Calculated properties

fluorite NpO2, (110) surface plane, 9.4 Å thick
functional: r2SCAN meta-GGA
remark: doubtful: it includes the strain energy of another functional's geometry
γ_surf: 1.35 J m-2

orthorhombic AgC4N3 (Ima2), As incorporated on the C sublattice (site 3 of 3), 1 out of 32
functional: BEEF-vdW
computed max. energy gap near EF: 1.503 eV
computed energy gap between occupied and unoccupied states: 0.377 eV

hexagonal CaZnGe (P63/mmc), (11-20) surface plane, 4.2 Å thick
functional: r2SCAN meta-GGA
remark: doubtful: the gap is so narrow that the bands may be crossed or inverted
computed band gap: 0.11 eV

hexagonal Zr5BSn3 (P63/mcm), neutral Sn vacancy defect, calculated in a cell of 36 atoms
functional: r²SCAN-L
electronic density of states near the Fermi level (within about 0.4 eV): 0.676 states/eV per atom

tetragonal SrMg2SnSi (I4mm), Sb incorporated on the Sn sublattice, 1 out of 5
functional: GGA-PBEsol
electronic density of states near the Fermi level (within about 0.4 eV): 0.386 states/eV per atom

orthorhombic Ge3O4 (Pbam)
functional: GGA-PBEsol
average volume per atom: 12.9 Å3/atom

RhPd3Ge4 (Pm), neutral Rh-on-Ge antisite (site 1 of 4), 32-atom cell
functional: r2SCAN meta-GGA
electronic density of states near the Fermi level (within about 0.4 eV): 0.404 states/eV per atom

YScHf2P4 (P2/m), neutral Sc vacancy, 32-atom cell, from the pure elements
functional: GGA-PBEsol
formation energy: 3.91 eV

tetragonal Mg2PdSn2 (I41/amd), (001) surface plane, 9.8 Å thick
functional: r²SCAN+rVV10
workfunction: 4.05 eV

Ti3Ni3GeSi2, slab model of the (10-10) surface, about 10 Å thick, orientation given in the ordered crystal's axes, with vanadium in place of the outermost silicon
functional: GGA-PBEsol
mean distance to the closest neighbouring atom: 2.404 Å
thickness between the outermost atoms: 9.471 Å
distance from a substituted site to the nearest host atom in the film: 2.386 Å

monoclinic Ir2NiGe4 (C2/m), (001) surface plane, 11.1 Å thick
functional: GGA-PBEsol
γ_surf: 1.46 J m-2

monoclinic Ni3Pd3C2 (C2)
functional: DFT-LDA
electronic density of states near the Fermi level (within about 0.4 eV): 0.522 states/eV per atom

tetragonal ordered Hf0.5Ti0.5Ir2Zn (P4/mmm), neutral Zn vacancy defect (site 1 of 2), calculated in a cell of 32 atoms
functional: HSE12s
electronic density of states near the Fermi level (within about 0.4 eV): 0.197 states/eV per atom

monoclinic Pd5AuAl6 (P2/m)
functional: HISS
electronic density of states near the Fermi level (within about 0.4 eV): 0.229 states/eV per atom

tetragonal VPd2Zn (P4/mmm)
functional: MS-B86bl
electronic density of states near the Fermi level (within about 0.2 eV): 0.597 states/eV per atom
mean Fermi speed: 4.098 10⁵ m/s

monoclinic PdSnSe4 (P21/c)
functional: MS-B86bl
remark: doubtful: it includes the strain energy of another functional's geometry
formation enthalpy: -0.12 eV atom⁻¹